First-principles data

| Compound | Space group | Method | Result |
|---|---|---|---|
| manganese cadmium vanadium oxide (MnCdV2O7) | C2 | GGA-PBE | mean separation ⟨d⟩ between manganese and its 6 closest neighbors 2.141 angstrom; mean separation ⟨d⟩ between cadmium and its 6 closest neighbors 2.388 angstrom |
| calcium titanium manganese oxide (Ca2TiMn2O8) | C2/m | GGA-PBEsol | mean separation ⟨d⟩ between manganese and its 6 closest neighbors 1.912 angstrom; mean separation ⟨d⟩ between titanium and its 6 closest neighbors 1.955 angstrom |